Formula, Space group, Functional, Lowest optical phonon at the zone centre (negative if imaginary) [cm⁻¹]
FeB-type hafnium monosilicide, -, PET-OMAD-S (machine-learned potential), 108.8
Zn4PbGeO8, "F-43m, no. 216", GGA-PBEsol, 80.90